Al substituting for Sn in ordered Sn₀.₂₅Ge₀.₇₅ (No. 166) (sublattice concentration 1/8) was studied in LDA, where its electronic DOS in a window of about ±0.4 eV centered on the Fermi energy equals 0.123 states/eV per atom.
AlCu₅ (No. 156) was studied in HSE06, where its electronic DOS in a window of about ±0.4 eV centered on the Fermi energy equals 0.223 states/eV per atom.
Co₂Ga₂V₃ (No. 166) was studied in BEEF-vdW, where its electronic DOS in a window of about ±0.4 eV centered on the Fermi energy equals 0.920 states/eV per atom, its spin polarization near EF equals 21.82 % and its largest local magnetic moment (spin contribution) equals 0.777 μ_B.
Pb substituting for Nb in Co₈Nb₂TaTi (No. 115) (sublattice concentration 1/4) was studied in r2SCAN, where its electronic DOS in a window of about ±0.4 eV centered on the Fermi energy equals 1.067 states/eV per atom, its spin polarization near EF equals -7.59 % and its largest local magnetic moment (spin contribution) equals 1.428 μ_B.
Within HSE06, a neutral vacant Ru site (site 2 of 8) in ordered W₀.₇₅Mo₀.₂₅Ru₃ (No. 25) (32 atoms per supercell) is found to have an electronic DOS in a window of about ±0.4 eV centered on the Fermi energy of 0.765 states/eV per atom.
cubic dititanium carbide was studied in PBEsol, where its electronic DOS in a window of about ±0.4 eV centered on the Fermi energy equals 0.521 states/eV per atom.
Cd substituting for Zn in Sb₃ZnZr₅ (No. 193) (sublattice concentration 1/4) was studied in v2-sregTM, where its electronic DOS in a window of about ±0.4 eV centered on the Fermi energy equals 0.528 states/eV per atom.
AuO₄Se (No. 82) was studied in r2SCAN (remark: doubtful: the average over energy may be far from the value at the Fermi level itself, and can even change the other way), where its electronic DOS in a window of about ±0.4 eV centered on the Fermi energy equals 0.464 states/eV per atom.
YPd4P2 (P42/mnm) was studied in PBEsol, where its electronic DOS in a window of about ±0.4 eV centered on the Fermi energy equals 0.573 states/eV per atom.
Within r2SCAN, Cr substituting for Fe (site 2 of 2) in Al₄Fe₃Mn (No. 123) (sublattice concentration 1/12) (remark: doubtful: the cells may be in different spin or electronic states, so their differences needn't come from the stated change) is found to have an electronic DOS in a window of about ±0.4 eV centered on the Fermi energy of 0.518 states/eV per atom, a spin polarization near EF of -34.08 %, a net μ_spin per cell of 23.8 μ_B and a largest local magnetic moment (spin contribution) of 3.236 μ_B.
Within PBEsol, F substituting for O (site 1 of 2) in CLa₆N₂O₃ (No. 12) (11.1% F-doped) is found to have an electronic DOS in a window of about ±0.4 eV centered on the Fermi energy of 0.274 states/eV per atom.
Neutral interstitial Ga in Co₂Ga₃ (No. 164) (30 atoms per supercell) was studied in r2SCAN, where its electronic DOS in a window of about ±0.4 eV centered on the Fermi energy equals 0.580 states/eV per atom.
Within r2SCAN, Pb substituting for Ti (6-fold site) in Ti3AlC2 (P63/mmc) (1 in 24) is found to have an electronic DOS in a window of about ±0.4 eV centered on the Fermi energy of 0.285 states/eV per atom.
Nb substituting for Sc in Ni₂Sc (No. 227) (sublattice concentration 1/8) was studied in LAK, where its electronic DOS in a window of about ±0.4 eV centered on the Fermi energy equals 0.798 states/eV per atom.
Within r2SCAN+SOC, a neutral La-on-Mg antisite in MgLa7 (Fm-3m) (32-atom cell) is found to have an electronic DOS in a window of about ±0.4 eV centered on the Fermi energy of 1.334 states/eV per atom.
Within MS1, ordered TaW₀.₅Mo₀.₅S₄ (No. 187) is found to have an electronic DOS in a window of about ±0.4 eV centered on the Fermi energy of 0.332 states/eV per atom.